Computed values

Formula & Case & Theory & Height gain of the MoCl$_5$ after 810.12 fs [Å] & Height gain of the MoCl$_5$ after 958.75 fs [Å] \\
\hline
monolayer of MoS2, then modified (added Cl: 8.6 per nm²) & recoil ejection of MoCl5 from the surface, kick along the outward normal to the group MoCl5 as a whole, which has 1 Mo-S bond to the surface and whose Mo lies 1.66 Å below the highest atom, 1.40 nm² cell at 0 K, one trajectory after a recoil of 1.24 eV & r²SCAN molecular dynamics & 3.51 & 4.00 \\